Calculated properties

compound; symmetry; theory; result
AgPdRhO4; Imma; DFT (r2SCAN); "m_e* along a 0.61 mₑ; electron effective mass along the c axis 0.67 mₑ; b-axis electron effective mass 0.89 mₑ"
NiRhF6 (nickel rhodium fluoride); P312, No. 149; r2SCAN+U; electron effective mass along the c axis 4.8 mₑ
C4H14Ga2N2Se5; C2/c, No. 15; r2SCAN+rVV10; "electron effective mass along the c axis 0.23 mₑ; electron effective mass perpendicular to the bc plane 38 mₑ"
CrMoO4 (chromium molybdenum oxide); Cmmm, No. 65; r2SCAN+U; "m_e* along a 0.35 mₑ; electron effective mass along the c axis 0.48 mₑ"
CsFe2Cl6 (cesium iron chloride); C2, No. 5; r2SCAN+U+rVV10; electron effective mass along the c axis 4.2 mₑ
Ba(VO)2(AsO4)2; Cc; r2SCAN+U; "b-axis electron effective mass 5.2 mₑ; effective mass of electrons at an angle of 16° to the crystallographic a axis 11 mₑ; m_e* (16° from c*) 18 mₑ"
Rb3As2Br6Cl3; P-3m1, No. 164; r2SCAN+rVV10; "electron effective mass in the ab plane 0.33 mₑ; electron effective mass along the c axis 0.45 mₑ"
GaCrSe3 (gallium chromium selenide); P2_1/m, No. 11; r2SCAN+rVV10; "b-axis electron effective mass 1.2 mₑ; effective mass of electrons at an angle of 2° to the crystallographic a axis 1.3 mₑ; m_e* (2° from c*) 18 mₑ"
K2BaCd2Te4 (potassium barium cadmium telluride); C2/m, No. 12; r2SCAN+rVV10; "b-axis electron effective mass 0.20 mₑ; m_e* (3° from c*) 0.25 mₑ; effective mass of electrons at an angle of 3° to the crystallographic a axis 0.33 mₑ"
Sr6Co3FeO12; C2; r2SCAN+U; "electron effective mass m_e* at 6° to [10−1] 15 mₑ; electron effective mass m_e* at 15° to [101] 18 mₑ"
CsMg2Hg2As3 (cesium magnesium mercury arsenide); P-4m2, No. 115; r2SCAN+rVV10; "electron effective mass in the ab plane 0.10 mₑ; electron effective mass along the c axis 0.15 mₑ"
SrLaCuGaO5; Cm, No. 8; DFT (r2SCAN); "electron effective mass along a direction 8° from [001] 0.89 mₑ; CB effective mass m_e* at 8° from the a* direction 0.93 mₑ"
Zn2GeO4; P4_122, No. 91; DFT (r2SCAN); "electron effective mass in the ab plane 0.27 mₑ; electron effective mass along the c axis 0.28 mₑ"
CaPdCl6 (calcium palladium chloride); P-31c, No. 163; r2SCAN+rVV10; "electron effective mass in the ab plane 12 mₑ; electron effective mass along the c axis 4.3 mₑ"
RbMnP (rubidium manganese phosphide); P4/nmm, No. 129; r2SCAN+rVV10; "electron effective mass in the ab plane 1.4 mₑ; electron effective mass along the c axis 0.97 mₑ"
BaO2; C2/c; DFT (r2SCAN); "electron effective mass along a direction 32° from [001] 0.48 mₑ; b-axis electron effective mass 0.83 mₑ; CB effective mass m_e* at 32° from the a* direction 1.1 mₑ"
AcIO5; C2/c, No. 15; DFT (r2SCAN); "electron effective mass perpendicular to the bc plane 0.39 mₑ; b-axis electron effective mass 0.64 mₑ; electron effective mass along the c axis 0.87 mₑ"
Sr2BiInS5 (strontium bismuth indium sulfide); Cmc2_1, No. 36; r2SCAN+rVV10; "m_e* along a 0.20 mₑ; electron effective mass along the c axis 0.37 mₑ; b-axis electron effective mass 0.69 mₑ"
LiYGe2O6; C2/c, No. 15; DFT (r2SCAN); "electron effective mass along the c axis 0.43 mₑ; electron effective mass perpendicular to the bc plane 0.50 mₑ; b-axis electron effective mass 0.52 mₑ"
Ba2MgH6 (barium magnesium hydride); P-3m1, No. 164; DFT (r2SCAN); "electron effective mass in the ab plane 0.80 mₑ; electron effective mass along the c axis 0.21 mₑ"
RbNa3Cu2As2 (rubidium sodium copper arsenide); Pm, No. 6; DFT (r2SCAN); "b-axis electron effective mass 0.14 mₑ; m_e* (4° from c*) 0.35 mₑ; effective mass of electrons at an angle of 4° to the crystallographic a axis 0.53 mₑ"
Na2HAt; P4/nmm, No. 129; DFT (r2SCAN); "electron effective mass in the ab plane 0.62 mₑ; electron effective mass along the c axis 0.35 mₑ"
CsNa2NbO4; I-42m; DFT (r2SCAN); "electron effective mass in the ab plane 0.61 mₑ; electron effective mass along the c axis 0.68 mₑ"
CsZnF3; P63/mmc; DFT (r2SCAN); "electron effective mass in the ab plane 0.55 mₑ; electron effective mass along the c axis 0.45 mₑ"
TlLa5S8 (thallium lanthanum sulfide); I-4, No. 82; DFT (r2SCAN); "electron effective mass in the ab plane 1.1 mₑ; electron effective mass along the c axis 1.3 mₑ"
AgP15 (silver phosphide); P-1, No. 2; r2SCAN+rVV10; "effective mass of electrons at an angle of 30° to the crystallographic a axis 0.62 mₑ; electron effective mass along a direction 20° from [001] 0.90 mₑ; electron effective mass at 28° from the normal to the ac plane 1.7 mₑ"
CuZn2SbSe4; I-42m, No. 121; r2SCAN+rVV10; "electron effective mass in the ab plane 0.48 mₑ; electron effective mass along the c axis 5.0 mₑ"
BaZn(SeO4)2; R-3, No. 148; DFT (r2SCAN); "electron effective mass in the ab plane 0.48 mₑ; electron effective mass along the c axis 0.61 mₑ"
InCr3S5 (indium chromium sulfide); C2/m, No. 12; DFT (r2SCAN); "b-axis electron effective mass 1.3 mₑ; effective mass of electrons at an angle of 4° to the crystallographic a axis 4.4 mₑ; m_e* (4° from c*) 27 mₑ"
beta-Ba(OH)2; -; DFT (r2SCAN); "CB effective mass m_e* at 3° from the a* direction 0.42 mₑ; b-axis electron effective mass 0.45 mₑ; electron effective mass along a direction 3° from [001] 0.49 mₑ"
LaMg2TaN4 (lanthanum magnesium tantalum nitride); Pmn2_1, No. 31; DFT (r2SCAN); "m_e* along a 0.43 mₑ; b-axis electron effective mass 0.67 mₑ; electron effective mass along the c axis 0.70 mₑ"
Li3Cr3SiO8; R-3m, No. 166; r2SCAN+U; electron effective mass in the ab plane 1.7 mₑ